First-principles data

## vanadium iridium silicide (VIrSi) (space group Pnma, orthorhombic), (100)-oriented surface, V termination above Ir
r2SCAN results
atom-projected moment m of the V atoms closest to the surface: 2.22 μB